Computed values

We ran HSE on Pb2VO2(SeO3)2Cl (P21) and found that its calculated bandgap is 2.49 eV. Experiment gives Pb2VO2(SeO3)2Cl (monoclinic) a band gap of 2.41 eV.